gaseous [La(NHtBu)3]2 / PBE0-D3(BJ) / shortest La-N distance, centre to ligand 2.286 Å / maximum centre–ligand La–N bond distance 2.555 Å / partial charge on the central La from IAO population analysis 1.08 e / QTAIM charge on the central La 2.04 e / distance between the two central atoms 3.859 Å
gaseous La(NH2)3⁺, doublet, cation of: triamidolanthanum / ωB97X-D3(BJ) / shortest La–N bond length (central atom to ligand) 2.216 Å / max. central atom-ligand distance d(La-N) 2.372 Å / smallest angle between two La–N bonds at the same La atom 64 ° / widest N–La–N angle 105 °
gaseous LaH(NHMe)2⁺, doublet, rearranged, cation of: hydridobis(methylamido)lanthanum / ωB97X-D3(BJ) / shortest La–N interatomic distance 2.190 Å